bixbyite indium oxide, pair made of a Mg atom occupying an In lattice site and a Mg atom occupying an In lattice site, charge -1, spin 1/2, on the In site with 6 O at a mean 2.18 Å and the In site with 6 O at a mean 2.19 Å, about C1 symmetry, nucleus: In with 6 O at 2.12 to 2.27 Å, 2.27 Å from the atom with the most spin; HSE06 hybrid DFT (remark: this charge is never the stable one); CQ(¹¹⁵In): 171 MHz; EFG asymmetry parameter η: 0.64; spin-up minus spin-down electron count in the atom's Voronoi cell: -0.006 electrons; local s-channel spin population (PAW-sphere projection): -0.003 electrons; l = 1 component of the spin population in the atom's PAW sphere: -0.005 electrons; d-orbital spin population in the atom's PAW sphere: -0.001 electrons